{"formula": "monoclinic HfO2", "case": "F_O-Mg_Hf pair, charge 0, spin 1/2, on the O site with 3 Hf at a mean 2.08 Å, about C1 symmetry, nucleus: O with 3 Hf at 2.04 to 2.18 Å, 2.64 Å from the atom with the most spin", "xc": "r2SCAN on HSE06 geometries", "remark": "this charge is never the stable one; in a test radical the isotropic part was over 25% off the all-electron value", "isotropic part of the ¹⁷O hyperfine tensor [MHz]": -17.6, "anisotropic ¹⁷O hyperfine coupling constant b (A∥ = a + 2b) [MHz]": -13.6}
{"formula": "rutile SnO2", "sg": "P4_2/mnm, tetragonal", "case": "Nb_Sn-Zn_Sn pair, charge +1, spin 1, about C1 symmetry, nucleus: O with 2 Sn at 2.20 to 2.21 Å and 1 Zn at 2.22 Å, 2.88 Å from the atom with the most spin", "xc": "HSE06 hybrid DFT", "isotropic part of the ¹⁷O hyperfine tensor [MHz]": -25.3, "anisotropic ¹⁷O hyperfine coupling constant b (A∥ = a + 2b) [MHz]": -66.7, "nuclear quadrupole coupling constant of ¹⁷O [MHz]": -13.7, "η": 0.05, "atomic spin population (Voronoi partitioning) [electrons]": 0.931, "local s-channel spin population (PAW-sphere projection) [electrons]": 0.013}
{"formula": "HfZrO4", "sg": "Pc, monoclinic", "case": "Ta_Hf-H_i pair, polar orthorhombic phase, Hf and Zr in alternate (001) planes, charge -1, spin 1/2, about C1 symmetry, nucleus: O with 1 Hf at 2.09 Å, 1 H at 2.10 Å, 2 Zr at 2.10 to 2.43 Å and 1 Ta at 2.20 Å, 2.2 Å from the atom with the most spin", "xc": "r2SCAN on HSE06 geometries", "remark": "in a test radical the isotropic part was over 25% off the all-electron value", "isotropic part of the ¹⁷O hyperfine tensor [MHz]": -3.89, "anisotropic ¹⁷O hyperfine coupling constant b (A∥ = a + 2b) [MHz]": -4.00}
{"formula": "theta-Al2O3", "sg": "C2/m, monoclinic", "case": "N_O-Va_Al pair, charge -2, spin 1, on the Al site with 4 O at a mean 1.77 Å and the O site with 3 Al at a mean 1.83 Å, about Cs symmetry, nucleus: O with 4 Al at 1.80 to 2.03 Å, 2.68 Å from the atom with the most spin, mean of 2 alike", "xc": "DD-PBE0 on HSE06 geometries", "isotropic part of the ¹⁷O hyperfine tensor [MHz]": -4.30, "anisotropic ¹⁷O hyperfine coupling constant b (A∥ = a + 2b) [MHz]": -2.15, "nuclear quadrupole coupling constant of ¹⁷O [MHz]": -1.00, "atomic spin population (Voronoi partitioning) [electrons]": 0.021}
{"formula": "hexagonal La2O3", "case": "Al_La-Y_La pair, charge +1, spin 1/2, about C1 symmetry, nucleus: O with 1 Y at 2.30 Å, 3 La at 2.41 to 2.50 Å and 1 O at 2.47 Å, 2.47 Å from the atom with the most spin", "xc": "HSE06 hybrid DFT", "remark": "a lower, rearranged state exists", "isotropic part of the ¹⁷O hyperfine tensor [MHz]": -35.7, "anisotropic ¹⁷O hyperfine coupling constant b (A∥ = a + 2b) [MHz]": -33.4, "nuclear quadrupole coupling constant of ¹⁷O [MHz]": -3.51, "η": 0.13, "atomic spin population (Voronoi partitioning) [electrons]": 0.203, "local s-channel spin population (PAW-sphere projection) [electrons]": 0.006}
{"formula": "α-quartz GeO2", "sg": "P3_121, trigonal", "case": "Al_Ge-N_O pair, charge +1, spin 1/2, about C1 symmetry, nucleus: O with 1 N at 1.33 Å and 1 Ge at 1.88 Å, part of the defect, 1.33 Å from the atom with the most spin", "xc": "HSE06 hybrid DFT", "isotropic part of the ¹⁷O hyperfine tensor [MHz]": -34.7, "anisotropic ¹⁷O hyperfine coupling constant b (A∥ = a + 2b) [MHz]": -51.8, "nuclear quadrupole coupling constant of ¹⁷O [MHz]": -12.5, "η": 0.23, "atomic spin population (Voronoi partitioning) [electrons]": 0.287, "local s-channel spin population (PAW-sphere projection) [electrons]": 0.006}
{"formula": "monoclinic ZrO2", "sg": "P2_1/c, monoclinic", "case": "Hf_Zr-Nb_Zr pair, charge -1, spin 1, about C1 symmetry, nucleus: O with 3 Zr at 2.13 to 2.24 Å and 1 Nb at 2.21 Å, 2.21 Å from the atom with the most spin", "xc": "DD-PBE0 on HSE06 geometries", "isotropic part of the ¹⁷O hyperfine tensor [MHz]": 0.57, "anisotropic ¹⁷O hyperfine coupling constant b (A∥ = a + 2b) [MHz]": -2.26, "nuclear quadrupole coupling constant of ¹⁷O [MHz]": -0.93, "atomic spin population (Voronoi partitioning) [electrons]": 0.058}
{"formula": "HfSiO4", "sg": "I41/amd", "case": "Ti on Hf's site next to interstitial H, charge 0, spin 1/2, about C1 symmetry, nucleus: O with 1 Si at 1.62 Å, 1 Hf at 2.11 Å and 1 Ti at 2.17 Å, 2.17 Å from the atom with the most spin", "xc": "HSE06 hybrid DFT", "isotropic part of the ¹⁷O hyperfine tensor [MHz]": 2.35, "anisotropic ¹⁷O hyperfine coupling constant b (A∥ = a + 2b) [MHz]": -0.70, "atomic spin population (Voronoi partitioning) [electrons]": 0.000, "integrated p spin density inside the atomic PAW sphere [electrons]": -0.004}
{"formula": "anatase TiO2", "case": "Cr_Ti, charge +1, spin 1/2, about Cs symmetry, nucleus: O with 1 Cr at 1.63 Å and 2 Ti at 2.24 to 2.35 Å, 1.63 Å from the atom with the most spin", "xc": "DD-PBE0 on HSE06 geometries", "isotropic part of the ¹⁷O hyperfine tensor [MHz]": 9.30, "anisotropic ¹⁷O hyperfine coupling constant b (A∥ = a + 2b) [MHz]": 9.65, "nuclear quadrupole coupling constant of ¹⁷O [MHz]": 2.13, "atomic spin population (Voronoi partitioning) [electrons]": -0.143}
{"formula": "β-Ga2O3", "case": "Be_Ga-C_O pair, charge 0, spin 1/2, on the Ga site with 4 O at a mean 1.84 Å and the O site with 3 Ga at a mean 1.87 Å, about C1 symmetry, nucleus: O with 1 Be at 1.67 Å and 3 Ga at 2.00 to 2.09 Å, 2.8 Å from the atom with the most spin", "xc": "PBEsol on HSE06 geometries", "remark": "this charge is never the stable one", "isotropic part of the ¹⁷O hyperfine tensor [MHz]": -11.5, "anisotropic ¹⁷O hyperfine coupling constant b (A∥ = a + 2b) [MHz]": -4.87, "nuclear quadrupole coupling constant of ¹⁷O [MHz]": -0.59, "atomic spin population (Voronoi partitioning) [electrons]": 0.030}
{"formula": "bixbyite Y2O3", "case": "Ge_Y-Va_O pair, charge -2, spin 1/2, on the Y site with 6 O at a mean 2.28 Å, about C1 symmetry, nucleus: O with 1 Ge at 1.93 Å and 3 Y at 2.23 to 2.34 Å, 1.93 Å from the atom with the most spin", "xc": "r2SCAN on HSE06 geometries", "remark": "in a test radical the isotropic part was over 25% off the all-electron value", "isotropic part of the ¹⁷O hyperfine tensor [MHz]": -14.1, "anisotropic ¹⁷O hyperfine coupling constant b (A∥ = a + 2b) [MHz]": -7.95}
{"formula": "rocksalt MgO", "case": "Zn_Mg, charge +1, spin 1/2, about D2h symmetry, nucleus: O with 6 Mg at 2.08 to 2.12 Å, 3.0 Å from the atom with the most spin, mean of 4 alike", "xc": "HSE06 hybrid DFT", "isotropic part of the ¹⁷O hyperfine tensor [MHz]": -0.59, "anisotropic ¹⁷O hyperfine coupling constant b (A∥ = a + 2b) [MHz]": -1.76, "nuclear quadrupole coupling constant of ¹⁷O [MHz]": -0.34, "η": 0.50, "atomic spin population (Voronoi partitioning) [electrons]": 0.010, "integrated p spin density inside the atomic PAW sphere [electrons]": 0.009}